Simulation summary

| Formula | Symmetry | System | Theory | Remark | Result |
|---|---|---|---|---|---|
| BaSr2CaMg4Co4Ga8 | I4/mmm | - | MACE-MPA-0 (machine-learned potential) | - | V/N 21.3 A^3/atom |
| La3YCo2In2 | Cm | - | vdW-DF2 | - | DOS near EF (about ±0.4 eV) 0.757 states/eV per atom |
| Zr8N2O3(110) slab | C2/m | 5.5 Å thick | HSE03 | doubtful: it includes the strain energy of another functional's geometry | surface energy γ 1.96 J/m² |
| MgZn2Se2Te | P3m1 | bismuth atom occupying a selenium lattice site (Bi_Se) (site 4 of 4), on 1 of 12 sublattice sites | r²SCAN | - | a-axis length 4.186 angstrom; cell length c 20.84 angstrom; average bond length at the dopant site (4 nearest neighbors) 2.720 angstrom; atomic volume change ΔΩ/Ω0 1.655 % |